Computed values

According to transition-state theory on optB88-vdW//r2SCAN+rVV10, MoOCl4 adsorbed on a full inhibitor layer of bis(dimethylamino)dimethylsilane (bound by SiMe2(NMe2)2 + H* → SiC4H12N* + C2H7N; 2.1 per nm²), less one molecule per cell, on amorphous SiO2 with 4.1 OH per nm² (1.45 nm² cell) (remark: not checked against measurements; one patch of a glass that a learned potential made; the adsorbed precursor is ionized, so this holds only at about one per cell; the reference layer relaxed to a lower form; the slab has a lower form; with estimated vibrations) has an Arrhenius Ea for molecular desorption at 400 °C of 0.84 eV, a log10[k_des,mol (s⁻¹)] at 250 °C of 8.5, a log10[k_des,mol (s⁻¹)] at 400 °C of 10.3 and a log10[k_des,mol (s⁻¹)] at 550 °C of 11.4.
According to r2SCAN-D4//PBE0-D3(BJ), the gas-phase reaction [CaI2]2 → 2 CaI2 (remark: not checked against measurements) has a dissociation enthalpy ΔH at 298 K of 192.1 kJ mol⁻¹.
According to r2SCAN meta-GGA, Sn4Zn2Li3 [P6_3/mmc] (r2SCAN structure) has an average Fermi velocity of 6.83 ×10⁵ m/s.
According to PBEsol on HSE06 geometries, B on Si's site next to B on Si's site in β-Si3N4 [P63/m] (charge -1, spin 1/2, about Cs symmetry, nucleus: B with 4 N at 1.59 to 1.71 Å, part of the defect, 1.71 Å from the atom with the most spin) has an isotropic ¹¹B hyperfine coupling constant of -13.8 MHz, a b(¹¹B) (A∥ = a + 2b) of 1.61 MHz, a ¹¹B quadrupolar coupling constant CQ of 0.44 MHz and a local spin population from Voronoi analysis of -0.007 electrons.
According to rev-vdW-DF2, solid Sn(C5H10NO2)4 (C5H10NO2 has SMILES CCN(CC)C(=O)[O-]) (molecular crystal, space group C2/c, 2 formula units per primitive cell) has a Sn-O bond length (avg.) of 2.218 Å, a shortest intermolecular O···C distance of 3.00 Å, a shortest intermolecular H···H distance of 2.18 Å and a shortest intermolecular O···H distance of 2.55 Å.
According to PBEsol on rescaled r2SCAN geometries (VASP), Pt in an interstitial site at the intrinsic (111) stacking fault in Si [Fd-3m] (charge 0) (remark: not checked against measurements) has an E_seg at the most favorable fault site, negative for attraction to the fault of -0.378 eV.
At the ωB97M-V//ωB97X-D3(BJ) level, the gas-phase dissociative ionization e⁻ + dioxane → C4H7O2⁺ (SMILES [CH]1COCCO1) + H + 2 e⁻ (parent molecule: 1,4-dioxane) shows a 0 K thermochemical limit for the reaction of 10.44 eV.
At the r2SCAN meta-GGA level, a F–H defect pair (F_O–H_i) in wurtzite BeO [P6_3mc] (charge 0) shows an average Bader charge of 2 O atoms 3.0 Å from the defect center of -1.72 e, a Bader charge of one O atom 3.2 Å from the defect center of -1.71 e, a Bader charge of one O atom 3.5 Å from the defect center of -1.72 e, an average Bader charge of 2 Be atoms 3.7 Å from the defect center of 1.72 e and an average Bader charge of 2 Be atoms 4.0 Å from the defect center of 1.72 e.
According to ωB97M-V/C-PCM//B3LYP-D4, the aqueous cleavage of the Si-O bond of Si(OH)2-O in the ring Si(OH)2O(SiH2O)3 (a cluster model of SiO2) by HF with H3O⁺ (3 further explicit waters, etchant at 1 mol/L, its parts already together, associative path) (remark: this method missed its lab check; the change with temperature is unreliable) has a log10(k_Eyring/s⁻¹) per bond at 80 °C with 1 mol/L pre-associated etchant of -0.2.
At the harmonic transition-state theory on r2SCAN+rVV10//rev-vdW-DF2 level, the step Al(CH3)2Cl(ad) + [Co(tmeda)Cl2](ad) → Al(CH3)2Cl2(ad) + [Co(tmeda)Cl](ad) at the Al/Co-terminated (110) face of CoAl (tmeda: tetramethylethylenediamine) (remark: the same calculation in rev-vdW-DF2 missed its lab check on barriers; the energy of spin polarization is rev-vdW-DF2's; close to its periodic image, so may depend on the cell's size; may be too high, as its change with spin is borrowed; only an estimate, as no saddle converged; the slab's lower magnetic state isn't used; further bonds break past the saddle) shows a log10 of the site-normalized forward rate constant in s⁻¹ at unit coverages, 200 °C of 6.2, a log10 of the site-normalized forward rate constant in s⁻¹ at unit coverages, 300 °C of 7.0 and a log10 of the site-normalized forward rate constant in s⁻¹ at unit coverages, 400 °C of 7.6.
According to r2SCAN + Boltzmann transport with a constant relaxation time, NbPSe [Immm] (r2SCAN structure, axes a < b < c) (remark: this method missed its lab check on Hall coefficients for a constant mean free path; a component's sign depends on the scattering that is assumed; so anisotropic that a polycrystal's value can lie far from the mean) has a 295 K ordinary Hall coeff. (low field, B along a, − for electrons, + for holes) of 2.23 ×10⁻¹⁰ m³/C, a low-field Hall coefficient R0 for H ∥ b at T = 295 K of -2.82 ×10⁻¹⁰ m³/C, a RH (ordinary, B → 0, B ∥ c, T = 295 K, negative if electron-like) of -2.65 ×10⁻¹⁰ m³/C and an ordinary Hall coefficient R0 in the weak-field limit at 295 K, averaged over directions (negative for electron-like carriers) of -1.08 ×10⁻¹⁰ m³/C.
At the HSE06 hybrid DFT level, an O vacancy defect (VO) in o-HfO2 [Pca2_1] (charge -1, spin 1/2, on the O site with 4 Hf at a mean 2.18 Å, about C1 symmetry, nucleus: Hf with 6 O at 2.04 to 2.23 Å, 3.38 Å from the atom with the most spin) (remark: hardly checked against measurements for such a metal; the electron may be partly the host's own; the orbital term is left out, and may be large; the isotropic part lacks core polarization) shows a hafnium-177 hyperfine interaction tensor eigenvalue closest to zero of 66.8 MHz, a ¹⁷⁷Hf A-tensor eigenvalue of intermediate magnitude of 70.5 MHz and a principal component of A(¹⁷⁷Hf) with the largest absolute value of 85.3 MHz.
According to r2SCAN+rVV10, a Rh atom occupying an In lattice site (RhIn) in zinc-blende InAs [F-43m] has a Bader charge of the Rh atom in charge state +1 of -0.03 e.
According to PBE0-D3(BJ)//ωB97X-D3(BJ), the homogeneous gas-phase protolytic reaction between Al(CH3)2Cl and H2O2 producing Al(CH3)2(OOH) and HCl has a reaction enthalpy ΔHr (298 K) of 24.3 kJ mol⁻¹.
According to DFT (PBEsol), a Mg–vacancy defect pair (MgTa–VTa) in WC-type TaN (in the lowest form on its migration path) (remark: not checked against measurements) has a trace of the relaxation volume tensor of -4.0 Å3, an on-site magnetic moment of the solute of 0.0 μ_B and a defect-induced change in total magnetic moment of 0.0 μ_B.
At the r2SCAN with semicore states level, an In atom (bonded to 6 O at 2.08 to 2.30 Å) in amorphous InGaZnO_x (In/Ga/Zn molar ratio 4/1/1) (defect-free, quenched sample 1) (remark: such values missed their lab check, which had only other elements; a learned potential made the glass) shows a nuclear quadrupole interaction constant C_Q(¹¹⁵In) of -209 MHz.
According to r2SCAN meta-GGA, a regular C-C bond with added H near the interface of SiO2 on the polar faces of 4H-SiC (model 4) (1.1 Å into the 4H-SiC from interface 1, the Si face, (0001), of 4H-SiC against SiO2) (remark: one site in one model; the defect moves or rebonds away from this site; the passivant doesn't stay bonded at the defect; not checked against measurements) has a H binding energy at fixed charge state q = +1 (free-atom reference, positive = bound) of 3.98 eV.
At the r2SCAN+rVV10 level, wurtzite AlN alloyed with Zn and Ti at 8.33% and 8.33% of the cation sites, respectively ((0001) film at -2% biaxial strain, one quasi-random Al40Zn4Ti4N48 cell) shows an ECN(Al) of 4.0, a mean bond length at Al sites of 1.871 Å, an ECN(Zn) of 4.0, a mean bond length at Zn sites of 2.003 Å, an ECN(Ti) of 4.0 and a mean bond length at Ti sites of 1.907 Å.
At the B2GP-PLYP-D3(BJ)//ωB97X-D3(BJ) level, the CrOBr + Br⁺ + 2e⁻ channel in the electron ionization of gas-phase CrOBr2 (remark: not checked against measurements; spin-contaminated) shows a 0 K thermochemical limit for the reaction of 15.20 eV.
At the B2GP-PLYP-D3(BJ)//ωB97X-D3(BJ) level, the dissociative attachment process e + SiBr3I → Br + SiBr2I⁻ in the gas phase (remark: not checked against measurements) shows a 0 K thermochemical limit for the reaction of 0.56 eV.
At the r2SCAN+rVV10 level, the reaction Ru(tmm)(CO)3 → Ru(tmm)(CO)2* + CO* (with further changes of bonds; Ru(tmm)(CO)3 = tricarbonyl(trimethylenemethane)ruthenium) on bare C54 TiSi2(001) surface (1.57 nm² cell) (remark: other bonds change too; the slab has a lower form) shows a partial charge of the reacting Ti atom at the transition state from Bader analysis of 1.30 e, a partial charge of the reacting Si atom at the transition state from Bader analysis of 0.29 e, a partial charge of the reacting Ru atom at the transition state from Bader analysis of 0.33 e and a partial charge of the reacting C atom at the transition state from Bader analysis of -0.05 e.
At the rev-vdW-DF2//r2SCAN+rVV10 level, the reaction CoCp2 → Co(C5H5)* + C5H5* (CoCp2 = bis(cyclopentadienyl)cobalt) on clean Cu(111) (0.88 nm² cell) (remark: r2SCAN+rVV10 missed its lab check on barriers; a higher saddle may lie on the way; an unconfirmed saddle) shows an activation barrier from the adsorbed state of 1.82 eV and a ΔE‡ relative to the separated reactants of 0.74 eV.
At the r2SCAN+rVV10 level, the reaction [C6H6N]* + Ru(tmm)(CO)3 → [C6H6N]Ru(tmm)(CO)2* + CO (Ru(tmm)(CO)3 = tricarbonyl(trimethylenemethane)ruthenium) at a full inhibitor layer of aniline (bound by aniline + OH* → C6H6N* + H2O; 2.7 per nm²) on amorphous TiO2 with 4.1 OH per nm² (1.46 nm² cell) (remark: not checked against measurements; an unconfirmed saddle; one patch of a glass that a learned potential made) shows a ΔE‡ relative to the separated reactants of 1.10 eV and an activation barrier from the adsorbed state of 2.02 eV.
At the r2SCAN meta-GGA level, a Zn atom (bonded to 4 O; 2.79 Å from the defect) at interstitial H (charge -1; as H on metal; nearest metals Zn at 1.7 Å, Zn at 1.7 Å, In at 2.6 Å, Zn at 2.8 Å and Zn at 3.0 Å) in amorphous In-Zn oxide (In:Zn = 1:3) (remark: not checked against measurements; a learned potential made the glass; usually not the lowest form at this charge; includes a lasting rearrangement of the glass; without the cell's charged background, about 0.2 eV higher per unit of positive charge; with the core hole its sign may differ) shows an initial-state Zn 1s binding energy relative to the average for zinc in the defect-free film of 0.11 eV and a change in the atom's initial-state Zn 1s binding energy on introducing the defect of -0.09 eV.
At the PBEsol ΔSCF on r2SCAN+rVV10 geometries level, a surface Ru atom (bonded to 6 Al and 4 Ru, and to S of the adsorbate; 0.1 Å above the adsorbate-free surface's top heavy atom; one of 2 alike) beside adsorbed atomic S on pristine RuAl(110) (coverage 1.00 per nm²) (remark: its lab check passed, but had no case like this; its calibration, in a metal, may not carry over) shows a Ru 3d5/2 core-electron binding energy (CEBE) from EF on a scale anchored to one measured line of 278.98 eV.
According to r2SCAN meta-GGA, an H atom (neighbours Ga at 1.57 Å (which has 3 O); nearest O at 2.61 and 2.75 Å) at an O vacancy holding one H (charge -1; as H on metal; the missing O was bonded to 2 In and 1 Ga; nearest metals In at 1.9 Å, Ga at 1.9 Å, In at 2.1 Å, Zn at 3.9 Å and Zn at 3.9 Å) in amorphous InGaZnO4 of low density (5.53 g/cm³) (remark: such values missed their lab check, which had only other elements; a learned potential made the glass; metals trap two of the electrons, and in HSE06 such forms are almost never as stable as charge +1) has a C_Q (e²qQ/h) of ²H of 0.072 MHz and a quadrupole asymmetry parameter η of 0.07.
At the harmonic transition-state theory on optB88-vdW//rev-vdW-DF2 level, the reaction Rh(acac)(CO)* → Rh(CO)* + acac* on Rh(111) (acac: acetylacetonate) (remark: the same calculation in rev-vdW-DF2 missed its lab check on barriers) shows a log10(kf/s⁻¹) at 200 °C of 4.0, a log10(kf/s⁻¹) at 300 °C of 5.7, a log10(kf/s⁻¹) at 400 °C of 6.9 and a log10 of the backward rate constant in site⁻¹ s⁻¹ at 300 °C and unit coverages of 10.7.
According to optB88-vdW//rev-vdW-DF2, the reaction [NiCl2]2(g) + 8/7 SiH3CH3(g) → Ni2Si(s) + 1/7 SiCl4(g) + 8/7 CH3(g) + 24/7 HCl(g) (remark: this method missed its lab check, putting depositions too far uphill) has an E_elec(products) − E_elec(reactants) of -1.07 eV, a ΔG_rxn (200 °C, each gas at 1 bar) of -2.47 eV, a ΔG_rxn (300 °C, each gas at 1 bar) of -2.73 eV and a ΔG_rxn (400 °C, each gas at 1 bar) of -2.99 eV.
At the r2SCAN+rVV10 level, the reaction Si-O + H2 → Si-H + H-O of one molecule with one Si-O bond in amorphous SiOCN with 11% H (modelled as Si40O40N18C10H14) (at one 1.62 Å bond picked as typical, with the attacked Si bonded to 3 O and 1 N, and the leaving O to 2 Si at an angle of 120° to the bond, at the transition state) (remark: the glass is a bond-switching model; the attacked bond doesn't fully break) shows an imaginary normal-mode frequency with the remainder of the glass matrix immobilized of 918 cm-1, a Si(attacked)–O(leaving) distance of 1.77 Å, a Si–H distance (attacked atom to the molecule's attacking atom) of 1.69 Å, a d(H_attacking–H_transferred) of 1.24 Å and a separation between the departing oxygen and the hydrogen being transferred of 1.09 Å.
According to rev-vdW-DF2, an ordered monolayer of the phosphonic acid C11H25O3P (R-PO(OH)2 → RPO3H* + ½ H2, R = undecyl) on clean Co(0001) (4.76 molecules per nm², 1 per cell) (remark: this kind of calculation missed its lab check) has a monolayer height, measured from the uncoated surface's highest atom to the molecules' highest atom with H omitted of 15.9 Å.
At the LC-ωPBE-D3(BJ)/SMD//B3LYP-D4 with no outer waters level, the aqueous conversion of [Cu(C3H10N2)(H2O)3]²⁺ (square pyramidal, doublet, ligand bound by 2 amine N) to [Cu(C3H10N2)(H2O)2]²⁺ (square planar, doublet, ligand bound by 2 amine N) (balanced by liquid water; ligand, in any protonation state: 1,3-diaminopropane) (remark: not checked against measurements; a structure keeps a stray imaginary mode) shows a change in standard Gibbs free energy at 25 °C of 8.1 kJ mol⁻¹.
According to r2SCAN+rVV10, Mo_5/RuO2(110) (clean surface) (lowest form found, unreacted with the surface) (remark: this method missed its lab check; a much lower form may have been missed; a larger cell may hold a lower, longer shape; rests on an intact structure that is metastable against reacting with the surface; the slab's magnetism may be an artefact) has an energy required to break up into separate 3- and 2-atom clusters on the surface of 0.68 eV.